DFT results

When an H atom (neighbours Zn at 1.75 Å (which has 3 O), In at 1.87 Å (4 O); nearest O at 2.76 and 2.76 Å; H at 2.13 Å) at an O vacancy holding two H (charge +1; as two H on metals; the missing O was bonded to 2 In, 1 Ga and 1 Zn; nearest metals In at 2.1 Å, Zn at 2.2 Å, Ga at 2.3 Å, In at 2.7 Å and Zn at 3.1 Å) in amorphous InGaZnO₄ is calculated with LAK on r2SCAN geometries (remark: a learned potential made the glass; the structure isn't a minimum in HSE06; this form is never the stable one in HSE06), the local s spin magnetization inside the PAW sphere is 0.014 electrons.